Simulation summary

* cubic Y2O3 (space group Ia-3), vanadium (V, which isn't a vacancy) on Y's site, on the Y site with 6 O neighbours at a mean 2.28 Å, net spin 1 μB at charge +1 and 2 μB at charge 0: r2SCAN meta-GGA (remark: such values missed their lab check) spectral width of the emission at T = 0 K (e⁻ capture, initial q = +1) 0.60 eV
* gas-phase dissociation Al(iPr)3 → Al(iPr)2 + iPr: CCSD(T)//ωB97X-D3(BJ) (remark: not checked against measurements) bond strength (BDE, 0 K) 3.06 eV